{"compound": "wurtzite GaP", "space_group": "P63mc", "system": "+4.5% biaxial strain in the (11-20) plane, other dimensions held", "method": "PBE+D3(BJ)", "energy relative to the unstrained cell [meV/atom]": 49.03, "mean in-plane stress, positive in tension [GPa]": 7.709}
{"compound": "SnSe", "system": "sheet, +0.75% biaxial strain in its plane", "method": "PBE", "energy relative to the unstrained cell [meV/atom]": 0.569, "mean in-plane stress, positive in tension [N/m]": 0.353}
{"compound": "beta′-ZnAg", "space_group": "No. 221", "system": "+1% uniaxial strain parallel to [111]", "method": "PET-OMAD-S (machine-learned potential)", "energy relative to the unstrained cell [meV/atom]": 0.700, "uniaxial stress, positive in tension [GPa]": 1.464}
{"compound": "orthorhombic Ca2Si", "system": "uniaxial [010] strain of -3%, laterally clamped", "method": "r²SCAN", "energy relative to the unstrained cell [meV/atom]": 6.506, "uniaxial stress, positive in tension [GPa]": -2.496}
{"compound": "SnTiPb2O6", "space_group": "No. 107", "system": "-1% uniaxial strain parallel to [100]", "method": "SevenNet-l3i5 (machine-learned potential)", "energy relative to the unstrained cell [meV/atom]": 0.818, "uniaxial stress, positive in tension [GPa]": -1.936}
{"compound": "LaB6", "space_group": "No. 221", "system": "under biaxial strain of -3% in the (111) plane, other dimensions fixed", "method": "PET-MAD-S 1.6 (machine-learned potential)", "energy relative to the unstrained cell [meV/atom]": 18.26, "mean in-plane stress, positive in tension [GPa]": -10.07}
{"compound": "ReMo2NbS8", "system": "free-standing 2D crystal, under an in-plane biaxial strain of +3%", "method": "PET-OMAD-S (machine-learned potential)", "energy relative to the unstrained cell [meV/atom]": 23.02, "mean in-plane stress, positive in tension [N/m]": 4.054}
{"compound": "Ga3AlP4", "space_group": "No. 215", "system": "under biaxial strain of +2.4% in the (001) plane, other dimensions fixed", "method": "PET-MAD-S 1.6 (machine-learned potential)", "energy relative to the unstrained cell [meV/atom]": 12.32, "mean in-plane stress, positive in tension [GPa]": 3.878}